DFT results

crystal, symmetry, case, method, remark, result
ScSbCo2O6, "R3, #146", -, r2SCAN, not the ground state, minimum optical phonon frequency ω_min at the Γ point (imaginary modes negative) 139.8 cm⁻¹
Sr2IBr3, "P-4m2, #115", -, AFQMC, -, crystal binding energy relative to isolated atoms 3.798 eV atom⁻¹
Mo-Al-Ni compound Mo3AlNi2, "P3m1, #156", -, PBEsol+DMFT, -, largest paramagnetic-state d-shell local moment at long times 0.123 μ_B; highest instantaneous on-site magnetic moment of the d electrons 1.776 μ_B; quasiparticle mass enhancement factor m*/m_b 1.296
MgTlAlSeTe3, "P1, #1", -, r2SCAN+D3(BJ)-ATM, -, electron effective mass 0.35 m_0
Hf3GeO8, "I-42m, #121", -, HSE06, -, theoretical smallest valence-to-conduction band gap at the same k-point 6.571 eV
ZnO2, Pa-3, +1% biaxial strain in the (110) plane, r2SCAN, -, static dielectric constant ε_0 10.2
BaCaS2 (barium calcium sulfide), "R-3m, #166", +0.8% biaxial strain in the (0001) plane, PET-MAD-S 1.6 (machine-learned potential), -, strain energy 1.042 meV/atom; average of the two in-plane principal stresses (tension taken as positive) 0.744 GPa
Cs2H2S, C2/c, -, r2SCAN, -, ΔE_f -0.76 eV atom⁻¹
LiNb3O8 (lithium niobium oxide), "C2/c, #15", -, LDA, -, directionally averaged hole effective mass (harmonic mean) 1.927 m_0
Hf-Fe-Cu compound Hf2FeCu, "Fm-3m, #225", -, HSE06, -, ΔE_f -0.02 eV atom⁻¹
GeSiO3, "R-3, #148", -, HSE06+BSE, -, n at 589 nm including e–h interaction 2.140
Sc-Pd-Ni compound Sc3Pd2Ni, "P4/mmm, #123", -, r2SCAN+rVV10, -, ΔE_f -0.77 eV atom⁻¹